Calculations on cleavage through a sheet of Mn on Mo sites in the (100) plane of Mo (space group Im-3m) (2.52 Mn per nm² or 1 per 4 primitive cells of the plane, neutral cell, cut between atomic planes 1.58 Å apart) with PBEsol on rescaled r2SCAN geometries (remark: not checked against measurements; may be of another magnetic state) yield a relaxed work of separation (both faces together) of 6.72 J/m².
With PBEsol on rescaled r2SCAN geometries, we obtain for cleavage through a sheet of Sn on Rh sites in the (111) plane of Rh (space group Fm-3m) (4.0 Sn per nm² or 1 per 4 primitive cells of the plane, neutral cell, cut between atomic planes 2.19 Å apart) (remark: not checked against measurements) a relaxed work of separation (both faces together) of 4.04 J/m².